{"compound": "In4GaTe3Se2", "space_group": "R3m", "system": "(010) surface, 6.3 Å film", "method": "DFT (LDA)", "remark": "doubtful: it includes the strain energy of another functional's geometry", "surface formation energy [J/m^2]": 0.45}
{"compound": "Ag2GeS2Te", "space_group": "Imm2", "system": "(100) surface, 4.1 Å film", "method": "SG4", "remark": "doubtful: it includes the strain energy of another functional's geometry", "surface formation energy [J/m^2]": 0.22}
{"compound": "rhombohedral GaTi6N", "space_group": "R-3", "system": "(11-20) surface, 3.8 Å film", "method": "DFT-PBEsol", "surface formation energy [J/m^2]": 2.24}
{"compound": "Ti2VSi2Ge", "space_group": "Cmmm", "system": "(100) surface, 10.6 Å film", "method": "DFT (LDA)", "remark": "doubtful: it includes the strain energy of another functional's geometry", "surface formation energy [J/m^2]": 1.93}
{"compound": "CrB-type strontium monogermanide", "space_group": "Cmcm", "system": "(001) surface, 14.5 Å film", "method": "DFT (r2SCAN)", "surface formation energy [J/m^2]": 0.58}
{"compound": "monoclinic WNbGe2Si2", "space_group": "C2/m", "system": "(100) surface, 4.1 Å film", "method": "DFT-PBEsol", "surface formation energy [J/m^2]": 1.90}
{"compound": "tetragonal NbTa2Hf2C5", "space_group": "I4/mmm", "system": "(110) surface, 9.0 Å film", "method": "r2SCAN+D3(BJ)-ATM", "surface formation energy [J/m^2]": 1.83}
{"compound": "tetragonal RuLaGe", "space_group": "P4/nmm", "system": "(100) surface, 4.3 Å film", "method": "DFT-PBEsol", "surface formation energy [J/m^2]": 1.30}
{"compound": "tetragonal Au5Pd4", "space_group": "I4/mmm", "system": "(100) surface, 8.5 Å film", "method": "DFT-PBEsol", "surface formation energy [J/m^2]": 1.75}
{"compound": "Ti6MoCu", "space_group": "I4/mmm", "system": "(100) surface, 10.7 Å film", "method": "MACE-MPA-0 (machine-learned potential)", "surface formation energy [J/m^2]": 1.78}
{"compound": "hexagonal GaNiV", "space_group": "P-6m2", "system": "(11-20) surface, 4.1 Å film", "method": "MACE-MPA-0 (machine-learned potential)", "surface formation energy [J/m^2]": 1.65}
{"compound": "YCo4Sn6", "space_group": "I-42m", "system": "(001) surface, 9.3 Å film", "method": "MACE-MPA-0 (machine-learned potential)", "surface formation energy [J/m^2]": 1.01}
{"compound": "monoclinic Cu2SiTe3", "space_group": "Cc", "system": "(010) surface, 6.2 Å film", "method": "DFT-PBEsol", "surface formation energy [J/m^2]": 0.30}
{"compound": "tetragonal LiKS", "space_group": "P4/nmm", "system": "(100) surface, 17.1 Å film", "method": "BLYP", "remark": "doubtful: it includes the strain energy of another functional's geometry", "surface formation energy [J/m^2]": 0.33}
{"compound": "orthorhombic AlTi2", "space_group": "Pnma", "system": "(010) surface, 9.0 Å film", "method": "HSEsol", "remark": "doubtful: it includes the strain energy of another functional's geometry", "surface formation energy [J/m^2]": 2.31}
{"compound": "monoclinic InZnCsP2", "space_group": "C2/m", "system": "(110) surface, 11.9 Å film", "method": "PET-OMat-S (machine-learned potential)", "surface formation energy [J/m^2]": 0.41}
{"compound": "rhombohedral NiRhSi4", "space_group": "R-3m", "system": "(11-20) surface, 7.8 Å film", "method": "r2SCAN+rVV10", "surface formation energy [J/m^2]": 1.59}
{"compound": "tetragonal Pt3RuY4", "space_group": "P4/mmm", "system": "(110) surface, 12.1 Å film", "method": "DFT (r2SCAN)", "surface formation energy [J/m^2]": 1.32}
{"compound": "tetragonal BiSrBaF2", "space_group": "I4mm", "system": "(100) surface, 6.2 Å film", "method": "DFT (LDA)", "surface formation energy [J/m^2]": 0.80}
{"compound": "YMn2PN", "space_group": "Cmcm", "system": "(100) surface, 3.6 Å film", "method": "DFT (LDA)", "remark": "doubtful: it includes the strain energy of another functional's geometry", "surface formation energy [J/m^2]": 2.43}
{"compound": "cubic MnCrVSi", "space_group": "F-43m", "system": "(110) surface, 6.0 Å film", "method": "DFT-PBEsol", "remark": "doubtful", "surface formation energy [J/m^2]": 2.81}
{"compound": "hexagonal Ni2W", "space_group": "P6/mmm", "system": "(10-10) surface, 10.5 Å film", "method": "MEAM (force field)", "surface formation energy [J/m^2]": 7.73}
{"compound": "tetragonal FeMoTi2", "space_group": "P4/mmm", "system": "(110) surface, 8.5 Å film", "method": "optPBE-vdW", "remark": "doubtful: it includes the strain energy of another functional's geometry", "surface formation energy [J/m^2]": 2.42}
{"compound": "tetragonal InAg2MgBa", "space_group": "I-4m2", "system": "(100) surface, 6.8 Å film", "method": "DFT (r2SCAN)", "surface formation energy [J/m^2]": 0.68}